Formula & Space group & System & Method & Remark & Surface energy γ [J m⁻²] \\
\hline
LiCuZnTe2 (111) surface & Cm, No. 8 & - & r2SCAN meta-GGA & may be polar & 0.23 \\
KCdP (0001) surface & P6_3/mmc, No. 194 & - & r2SCAN meta-GGA & may be polar & 0.75 \\
low-temperature phase MnBi & P63/mmc & (11-22) surface & r2SCAN meta-GGA & - & 0.60 \\
Ca3TeSe2 & Pmmn & (102) surface & r2SCAN+rVV10 & - & 0.60 \\
P2Te3 (010) surface & P2_1/c, No. 14 & - & r2SCAN+rVV10 & - & 0.19 \\
Al6ON5Cl (510) surface & Cc, No. 9 & - & r2SCAN+rVV10 & perhaps lowered by a distortion & 1.53 \\
monoclinic CaSi2O5 (100) surface & - & - & r2SCAN meta-GGA & - & 0.58 \\
NiAl6TiO12 (11-26) surface & R3, No. 146 & - & r2SCAN meta-GGA & may be polar & 2.02 \\